Task: estimate the hybrid DFT (HSE06) result for Ba3MgNb32O56 in Pm.
Answer: calculated E_g 0.9 eV